DFT results

Compound  Space group  Case  Theory  Remark  Result  experiment
palmierite-type Sr3V2O8  -  -  r2SCAN+D3(BJ)-ATM  without LO-TO splitting  ω_max(Γ) 904 1/cm  -
Lu2InS  R-3m, rhombohedral  -  DFT (PBEsol)  -  B_0 81 GPa  -
Sr2Cu2SSeF2  P4mm, tetragonal  -  EV93  -  average ε_∞ 5.272; n_avg (long-wavelength limit, mean over directions) 2.296  -
Gd3CsNa2S6  C2/m, monoclinic  -  DFT (PBEsol)  -  polycrystalline transverse sound velocity 2.266 km s⁻¹; θ_D from elastic constants 255.2 K  -
MoNiRu  P-6m2  -  SevenNet-0 (machine-learned potential)  without LO-TO splitting  ω_max(Γ) 215 1/cm  -
Y5In  P4/mmm, tetragonal  -  DFT (PBEsol)  -  formation energy per atom -0.18 eV per atom  -
Cu2HgBr2ClI  P1, triclinic  -  DFT-LDA  -  calculated band gap E_g 0.37 eV  -
ordered MgSnP1.5Sb0.5  C2, monoclinic  -  SG4  -  calculated band gap E_g 0.79 eV  -
TiCoAgCu  P4mm, tetragonal  -  OFR2  -  formation energy per atom -0.02 eV per atom  -
LaGe2  I41/amd, tetragonal  on the lattice of LaSi2  DFT (PBEsol)  -  density of electronic states g(E) within roughly 0.2 eV on either side of the Fermi level 0.472 states/eV per atom; unscreened plasma energy averaged over polarisation directions 5.035 eV; basal-plane Drude plasma energy ħω_p 4.954 eV; ħω_p,c 5.194 eV; (ρλ)_avg over directions 13.34 10⁻¹⁶ Ω m²; ab-plane ρ × λ 13.57 10⁻¹⁶ Ω m²  -
Ba5Te3SSe  Cm  -  DFT (PBEsol)  -  formation energy per atom -1.90 eV per atom  -
CaTa2O6  P4/mmm, tetragonal  -  DFT (PBEsol)  -  formation energy per atom -3.06 eV per atom  -
Ba2Ca2Zn2BiAs3  Cm, monoclinic  -  HSE06 hybrid DFT  doubtful: it includes the strain energy of another functional's geometry  E_mix (ref. BaCaZnBi2 and BaCaZnAs2, both Cmc21) 25.27 meV per atom  -
ordered Cd0.4Hg0.6S0.2Te0.8  Cm, monoclinic  -  PBEsol0+SOC  -  calculated min. direct gap 0.720 eV  -
Ta3WMo2  P4/mmm, tetragonal  -  HSE12s  -  density of electronic states g(E) within roughly 0.2 eV on either side of the Fermi level 0.635 states/eV per atom  -
CrB-type NiB  -  -  TPSS  -  density of electronic states g(E) within roughly 0.2 eV on either side of the Fermi level 0.283 states/eV per atom; avg. Fermi velocity v_F 4.675 10⁵ m/s  -
GaHBr  Immm, orthorhombic  -  GAM  -  calculated min. direct gap 2.512 eV  -
trigonal BaSi2  P-3m1, trigonal  -1.6% uniaxial strain along [11-20]  r2SCAN+SOC  -  calculated band gap E_g 0.00 eV  unstrained BaSi2 (orthorhombic, BaSi2 type, Pnma): band gap = 1.3 eV (300 K, indirect; one of two listed values)
Ti3O  R-3c, rhombohedral  on the lattice of Zr3O  r2SCAN+SOC  -  calculated band gap E_g 0.00 eV  -
YNbO4  P21/c, monoclinic  -  r2SCAN meta-GGA  -  formation energy per atom -3.36 eV per atom  -
MgHgZn2Se4  P-4m2  -  HISS  without LO-TO splitting  ω_max(Γ) 325 1/cm  -
Mo3TiC2Sn2  P3m1  -  PBEsol+SOC  doubtful: it includes the strain energy of another functional's geometry  formation energy per atom -0.28 eV per atom  -
SnPbCl4  P-1, triclinic  -  DFT (PBEsol)  -  atomic volume 28.4 Å^3/atom  -
ordered Cd0.75Zn0.25Se  R3m, rhombohedral  at 1 GPa  r2SCAN meta-GGA  without LO-TO splitting  ω_max(Γ) 227 1/cm  -